DFT results

1. Si–O bond breaking by H2PO4⁻(aq) in the Si(OH)3-OB(OH)2 cluster model of borosilicate glass, 3 additional explicit water molecules, 1 M etchant, associative mechanism: LC-ωPBE-D3(BJ)/SMD//B3LYP-D4 (remark: this method missed its lab check; the change with temperature is unreliable) log10 of the Eyring rate per bond in s⁻¹ (80 °C, 1 mol/L of etchant) 3.8, log10 of the Eyring rate per bond in s⁻¹ (160 °C, 1 mol/L of etchant) 3.4
2. Si(OH)F2-CH3 Si-C bond oxidation by H2O2/F⁻(aq), cluster model of low-k organosilicate glass, 3 extra waters included explicitly, relative to the preassociated etchant at 1 M, multistep oxidation path: LC-ωPBE-D3(BJ)/SMD//B3LYP-D4 (remark: this method missed its lab check; the change with temperature is unreliable) log10 of the Eyring rate per bond in s⁻¹ (80 °C, 1 mol/L of preassociated etchant) -11.2
3. the aqueous cleavage of the Nb-O bond of NbO(OH)2-ONbO(OH)2 (a cluster model of Nb2O5) by water, 3 further explicit waters, in pure water, hydrolysis: PBE0-D3(BJ)/SMD//B3LYP-D4 (remark: this method missed its lab check; the change with temperature is unreliable; the metal has fewer neighbors than in many solids, so may react far more easily than its film; the metal may hold too few waters; ωB97M-V's barriers on metals are below measured ones; forms with a further bridge, which can be much lower, were left out) log10 of the Eyring rate per bond in s⁻¹ (80 °C, in pure water) 7.7, log10 of the Eyring rate per bond in s⁻¹ (160 °C, in pure water) 7.4
4. aqueous Si(OSiH3)3-OH + F⁻ reaction (Si–O cleavage, SiO2 cluster model), 3 additional explicit water molecules, 1 M etchant, associative mechanism: ωB97M-V/C-PCM//B3LYP-D4 (remark: this method missed its lab check; the change with temperature is unreliable) log10 of the Eyring rate per bond in s⁻¹ (80 °C, 1 mol/L of etchant) -2.3
5. NH3-assisted aqueous hydrolysis of the Si-O bond in Si(OH)2-O of the strained-SiO2 ring model Si(OH)2O(SiH2O), 3 additional explicit water molecules, 1 M etchant, associative mechanism: ωB97M-V/C-PCM//B3LYP-D4 (remark: this method missed its lab check; the change with temperature is unreliable) log10 of the Eyring rate per bond in s⁻¹ (80 °C, 1 mol/L of etchant) 7.8
6. Si–N bond cleavage by aqueous OH⁻ in the silicon nitride cluster model Si(OH)3-NHSiF3, 3 additional explicit water molecules, 1 M etchant, associative mechanism: PBE0-D3(BJ)/SMD//B3LYP-D4 (remark: this method missed its lab check; the change with temperature is unreliable; ωB97M-V's Si-N barriers are far below those from measured etch rates) log10 of the Eyring rate per bond in s⁻¹ (80 °C, 1 mol/L of etchant) 2.8
7. the aqueous cleavage of the Y-O bond of Y(OH)F(H2O)-OY(OH)2(H2O) (a cluster model of Y2O3) by H2O2 (keeping its O-O bond), 3 further explicit waters, etchant at 1 mol/L, a path on which the metal first binds the new group: ωB97M-V/C-PCM//B3LYP-D4 (remark: this method missed its lab check; the change with temperature is unreliable; the metal has fewer neighbors than in many solids, so may react far more easily than its film; the metal may hold too few waters; ωB97M-V's barriers on metals are below measured ones; forms with a further bridge, which can be much lower, were left out) log10 of the Eyring rate per bond in s⁻¹ (80 °C, 1 mol/L of etchant) 4.1
8. rupture of the Si-N bond of Si(NH2)2(OH)-NH2 (cluster model of silicon nitride) in aqueous solution by the anion HO2⁻ with its O-O bond kept, 3 additional explicit water molecules, 1 M etchant, associative mechanism: r²SCAN-D4/SMD//B3LYP-D4 (remark: this method missed its lab check; the change with temperature is unreliable; ωB97M-V's Si-N barriers are far below those from measured etch rates) log10 of the Eyring rate per bond in s⁻¹ (80 °C, 1 mol/L of etchant) 6.4
9. Si-O bond cleavage of cluster SiH2(GeH3)-OH (modelling SiGe) by aqueous OH⁻, 3 additional explicit water molecules, 1 M etchant, associative mechanism: PBE0-D3(BJ)/SMD//B3LYP-D4 (remark: this method missed its lab check; the change with temperature is unreliable) log10 of the Eyring rate per bond in s⁻¹ (80 °C, 1 mol/L of etchant) 3.7
10. the aqueous oxidation of the Al-Sb bond of AlCl2(H2O)-SbH2 (a cluster model of AlSb) by H2O2, 3 further explicit waters, etchant at 1 mol/L, multistep oxidation: r²SCAN-D4/SMD//B3LYP-D4 (remark: this method missed its lab check; the change with temperature is unreliable; the metal has fewer neighbors than in many solids, so may react far more easily than its film; the metal may hold too few waters; ωB97M-V's barriers on metals are below measured ones) log10 of the Eyring rate per bond in s⁻¹ (80 °C, 1 mol/L of etchant) 9.4
11. the aqueous cleavage of the Si-Si bond of SiF3-SiH(SiH3)2 (a cluster model of silicon) by water, 3 further explicit waters, in pure water, associative path: r²SCAN-D4/SMD//B3LYP-D4 (remark: this method missed its lab check; the change with temperature is unreliable) log10 of the Eyring rate per bond in s⁻¹ (80 °C, in pure water) 1.3, log10 of the Eyring rate per bond in s⁻¹ (160 °C, in pure water) 1.9
12. Hf–O bond cleavage by F⁻ in the hafnium silicate cluster model HfF3-OSi(OH)3 in aqueous solution, 3 additional explicit water molecules, 1 M etchant, pathway in which the metal first binds the incoming group: PBE0-D3(BJ)/SMD//B3LYP-D4 (remark: this method missed its lab check; the change with temperature is unreliable; the metal has fewer neighbors than in many solids, so may react far more easily than its film; the metal may hold too few waters; ωB97M-V's barriers on metals are below measured ones; forms with a further bridge, which can be much lower, were left out) log10 of the Eyring rate per bond in s⁻¹ (80 °C, 1 mol/L of etchant) 4.4
13. aqueous Si-O bond rupture in the Si(OH)3-OSi(NH2)3 cluster model of Si oxynitride with H3PO4 as the etching species, 3 additional explicit water molecules, 1 M etchant, associative mechanism: r²SCAN-D4/SMD//B3LYP-D4 (remark: this method missed its lab check; the change with temperature is unreliable) log10 of the Eyring rate per bond in s⁻¹ (80 °C, 1 mol/L of etchant) 3.3, log10 of the Eyring rate per bond in s⁻¹ (160 °C, 1 mol/L of etchant) 4.9
14. acid hydrolysis of the Si–Ge bond in the SiGe cluster model Si(GeH3)2(OH)-GeH3 by aqueous H3O⁺, direct reaction in 1 M etchant without forming an adduct, 3 extra explicit solvent waters: r²SCAN-D4/SMD//B3LYP-D4 (remark: this method missed its lab check; the change with temperature is unreliable; probably too high, as the hydronium must stay beside the bond; ωB97M-V's barriers for Ge and SiGe are far above those from measured etch rates) log10 of the Eyring rate per bond in s⁻¹ (80 °C, 1 mol/L of etchant) -9.4, log10 of the Eyring rate per bond in s⁻¹ (160 °C, 1 mol/L of etchant) -7.3
15. Si-Si bond rupture of SiH2-Si under attack by F⁻ (with NH4⁺) in aqueous solution, on an edge of a ten-atom cage of silicon with H caps, as on a (100) face (cluster model), 1 M pre-complexed etchant, +3 explicit H2O, associative route: r²SCAN-D4/SMD//B3LYP-D4 (remark: this method missed its lab check; the change with temperature is unreliable) log10 of the Eyring rate per bond in s⁻¹ (80 °C, 1 mol/L of preassociated etchant) -3.3
16. cleavage of the Si–C bond of Si(OSiH3)2(OH)–CH3, a molecular model of a low-κ organosilicate dielectric, by a pair of HF molecules in water, 1 M pre-complexed etchant, +3 explicit H2O, associative route: ωB97M-V/C-PCM//B3LYP-D4 (remark: this method missed its lab check; the change with temperature is unreliable) log10 of the Eyring rate per bond in s⁻¹ (80 °C, 1 mol/L of preassociated etchant) -16.3